Computed values

gaseous BCl2(OH2), name: aquadichloroboron | PBE0-D3(BJ)//ωB97X-D3(BJ) (remark: not checked against measurements) | vertical ionization energy 7.44 eV | adiabatic ionization energy 5.76 eV | vertical electron affinity 0.24 eV | adiabatic electron affinity (the anion is in loosely held pieces) 1.43 eV | anion vertical detachment energy (the anion is in loosely held pieces) 2.53 eV
gaseous OsF2, name: osmium difluoride | CCSD(T)//ωB97X-D3(BJ) (remark: not checked against measurements) | vertical ionization energy 9.93 eV | adiabatic ionization energy 9.80 eV | vertical electron affinity 2.41 eV | adiabatic electron affinity 2.45 eV | anion vertical detachment energy 2.52 eV
gaseous TeO2F2, name: difluorodioxotellurium | ωB97M-V//ωB97X-D3(BJ) (remark: not checked against measurements) | vertical ionization energy 12.73 eV | adiabatic ionization energy 12.11 eV | vertical electron affinity 2.08 eV | anion vertical detachment energy 5.10 eV
gaseous BiF, name: bismuth monofluoride | ωB97M-V//ωB97X-D3(BJ) (remark: not checked against measurements) | vertical ionization energy 8.38 eV | adiabatic ionization energy 8.35 eV | vertical electron affinity 1.32 eV | adiabatic electron affinity 1.46 eV | anion vertical detachment energy 1.48 eV
gaseous Ta(OMe), name: methoxotantalum | PBE0-D3(BJ)//ωB97X-D3(BJ) (remark: not checked against measurements) | vertical ionization energy 6.41 eV | vertical electron affinity 0.36 eV | adiabatic electron affinity 0.42 eV | anion vertical detachment energy 0.55 eV
gaseous CI, name: iodomethylidyne radical | B2GP-PLYP-D3(BJ)//ωB97X-D3(BJ) (remark: not checked against measurements) | vertical ionization energy 8.56 eV | vertical electron affinity 1.44 eV | adiabatic electron affinity 1.72 eV | anion vertical detachment energy 1.96 eV
gaseous Nb(NtBu)Br, name: bromo(tert-butylimido)niobium | PBE0-D3(BJ)//ωB97X-D3(BJ) (remark: not checked against measurements) | vertical ionization energy 6.93 eV | adiabatic ionization energy 6.75 eV | vertical electron affinity 1.11 eV | adiabatic electron affinity 1.50 eV | anion vertical detachment energy 1.84 eV
gaseous Zn(NCO), name: (isocyanato)zinc | ωB97M-V//ωB97X-D3(BJ) (remark: not checked against measurements) | vertical ionization energy 9.14 eV | adiabatic ionization energy 8.87 eV | vertical electron affinity 1.96 eV | adiabatic electron affinity 2.26 eV | anion vertical detachment energy 2.77 eV
gaseous CoCp(C2H4)2, name: (cyclopentadienyl)bis(ethylene)cobalt | PBE0-D3(BJ)//ωB97X-D3(BJ) (remark: not checked against measurements) | vertical ionization energy 6.73 eV
gaseous InMe3(PMe3), name: trimethyl(trimethylphosphine)indium | r2SCAN-D4//ωB97X-D3(BJ) (remark: not checked against measurements) | vertical ionization energy 7.76 eV | adiabatic ionization energy 6.92 eV
gaseous TaCl4(OEt), name: tetrachloro(ethoxo)tantalum | ωB97M-V//ωB97X-D3(BJ) (remark: not checked against measurements) | vertical ionization energy 10.88 eV | adiabatic ionization energy 9.72 eV | vertical electron affinity 1.94 eV | adiabatic electron affinity 2.25 eV | anion vertical detachment energy 2.57 eV
gaseous AlCl2(NEtMe), name: dichloro(ethylmethylamido)aluminium | CCSD(T)//ωB97X-D3(BJ) | vertical ionization energy 8.89 eV
gaseous Mo(C2H4), name: (ethylene)molybdenum | B2GP-PLYP-D3(BJ)//ωB97X-D3(BJ) (remark: not checked against measurements) | vertical ionization energy 6.92 eV | adiabatic ionization energy 6.40 eV | vertical electron affinity 0.42 eV
gaseous VMe4, name: tetramethylvanadium | CCSD(T)//ωB97X-D3(BJ) (remark: not checked against measurements) | vertical ionization energy 7.23 eV | adiabatic ionization energy 7.05 eV | vertical electron affinity 1.10 eV | adiabatic electron affinity 1.55 eV | anion vertical detachment energy 1.87 eV
gaseous NiCl(OH), name: chloro(hydroxo)nickel | ωB97M-V//ωB97X-D3(BJ) (remark: not checked against measurements) | vertical ionization energy 10.99 eV | adiabatic ionization energy 10.92 eV | vertical electron affinity 2.02 eV | adiabatic electron affinity 2.25 eV | anion vertical detachment energy 2.44 eV
gaseous TeH(OEt), name: ethoxohydridotellurium | B2GP-PLYP-D3(BJ)//ωB97X-D3(BJ) (remark: not checked against measurements) | vertical ionization energy 8.46 eV | adiabatic ionization energy 8.13 eV | adiabatic electron affinity 0.71 eV | anion vertical detachment energy 1.59 eV
gaseous Ir(SiH3)(CO)2, name: dicarbonyl(silyl)iridium | CCSD(T)//ωB97X-D3(BJ) (remark: not checked against measurements) | vertical ionization energy 8.61 eV | adiabatic ionization energy 8.09 eV | vertical electron affinity 1.53 eV | adiabatic electron affinity 1.82 eV | anion vertical detachment energy 2.00 eV
gaseous InMeF(dmp), name: (3-dimethylaminopropyl)fluoro(methyl)indium | PBE0-D3(BJ)//ωB97X-D3(BJ) (remark: not checked against measurements) | vertical ionization energy 8.49 eV | adiabatic ionization energy 7.56 eV
gaseous AlCl2(OSiH3), name: dichloro(siloxo)aluminium | B2GP-PLYP-D3(BJ)//ωB97X-D3(BJ) (remark: not checked against measurements) | vertical ionization energy 11.55 eV | adiabatic ionization energy 10.72 eV | adiabatic electron affinity 1.09 eV | anion vertical detachment energy 2.50 eV
gaseous Ta(NEt)F3, name: (ethylimido)trifluorotantalum | B2GP-PLYP-D3(BJ)//ωB97X-D3(BJ) (remark: not checked against measurements) | vertical ionization energy 10.15 eV | adiabatic ionization energy 9.49 eV | adiabatic electron affinity 0.52 eV | anion vertical detachment energy 1.88 eV
gaseous AlCl3(CO), name: carbonyltrichloroaluminium | r2SCAN-D4//ωB97X-D3(BJ) (remark: not checked against measurements) | vertical ionization energy 10.69 eV | adiabatic ionization energy 10.58 eV | vertical electron affinity 0.56 eV | adiabatic electron affinity 1.80 eV | anion vertical detachment energy 2.84 eV
gaseous NH2, name: amino radical | r2SCAN-D4//ωB97X-D3(BJ) (remark: not checked against measurements) | vertical ionization energy 11.99 eV | vertical electron affinity 0.52 eV | adiabatic electron affinity 0.53 eV | anion vertical detachment energy 0.52 eV
gaseous AuMe(N2), name: (dinitrogen)(methyl)gold | PBE0-D3(BJ)//ωB97X-D3(BJ) (remark: not checked against measurements) | vertical ionization energy 9.27 eV | adiabatic ionization energy 9.15 eV | adiabatic electron affinity 0.16 eV | anion vertical detachment energy 0.86 eV
gaseous SiCl3(NCO), name: trichloro(isocyanato)silane | CCSD(T)//ωB97X-D3(BJ) (remark: not checked against measurements) | vertical ionization energy 11.72 eV | adiabatic ionization energy 11.26 eV | adiabatic electron affinity 0.61 eV | anion vertical detachment energy 2.87 eV
gaseous Hf(NMe2)3(OEt), name: tris(dimethylamido)(ethoxo)hafnium | B2GP-PLYP-D3(BJ)//ωB97X-D3(BJ) (remark: not checked against measurements) | vertical ionization energy 7.67 eV | adiabatic ionization energy 6.93 eV
gaseous ReS, name: rhenium monosulfide | ωB97M-V//ωB97X-D3(BJ) (remark: not checked against measurements; a ground state's spin is unsure) | vertical ionization energy 8.03 eV | adiabatic ionization energy 7.98 eV
gaseous ZrCl2(NEtMe), name: dichloro(ethylmethylamido)zirconium | r2SCAN-D4//ωB97X-D3(BJ) (remark: not checked against measurements) | vertical ionization energy 6.83 eV | adiabatic ionization energy (the cation is rearranged) 6.54 eV | vertical electron affinity 0.55 eV | adiabatic electron affinity 0.62 eV | anion vertical detachment energy 0.66 eV
gaseous FeBr(CO)2, name: bromodicarbonyliron | ωB97M-V//ωB97X-D3(BJ) (remark: not checked against measurements; a ground state's spin is unsure) | vertical ionization energy 8.20 eV | adiabatic ionization energy 7.72 eV
gaseous AlEt, name: ethylaluminium | B2GP-PLYP-D3(BJ)//ωB97X-D3(BJ) | vertical ionization energy 7.48 eV | adiabatic ionization energy 7.39 eV
gaseous SnH3(NCO), name: trihydrido(isocyanato)tin | CCSD(T)//ωB97X-D3(BJ) (remark: not checked against measurements) | vertical ionization energy 10.62 eV | adiabatic ionization energy 10.18 eV | adiabatic electron affinity 0.52 eV | anion vertical detachment energy 2.30 eV
gaseous Mo(iPrCp)H2, name: dihydrido(isopropylcyclopentadienyl)molybdenum | r2SCAN-D4//ωB97X-D3(BJ) (remark: not checked against measurements) | vertical ionization energy 7.49 eV | adiabatic ionization energy (the cation is rearranged) 6.39 eV | vertical electron affinity 0.77 eV
gaseous Ru(CO)3(PF3), name: tricarbonyl(trifluorophosphine)ruthenium | r2SCAN-D4//ωB97X-D3(BJ) (remark: not checked against measurements) | vertical ionization energy 8.46 eV | adiabatic ionization energy 7.67 eV | vertical electron affinity 1.73 eV | adiabatic electron affinity 2.31 eV | anion vertical detachment energy 2.81 eV